{"compound": "rhombohedral NbSnPtS6", "space_group": "#146", "method": "r²SCAN+rVV10", "lattice parameter a [angstrom]": 6.253, "c [angstrom]": 17.13, "density ρ [g/cm³]": 5.145, "avg. NN distance rNN [angstrom]": 2.418}